DFT results

SevenNet-l3i5 (machine-learned potential) gives Ba2TiNbO6 (space group P4/mmm, No. 123) a bulk modulus of 156 GPa.
DFT-PBE gives AlP (space group Fm-3m) (on the lattice of AlAs) (remark: without LO-TO splitting) a highest zone-center phonon of 82 cm-1. Experiment gives unstrained AlP (F-43m) a zone-centre TO phonon of 440 cm⁻¹ (300 K).
SevenNet-l3i5 (machine-learned potential) predicts that Si2GeSn (space group Pmm2) (-1.6% biaxial strain in the (001) plane) has a volume of 24 Å³/atom.
DFT-PBE gives InAl3Sb4 (space group Pm) a mean distance from the Al site to its 4 nearest neighbours of 2.710 Å.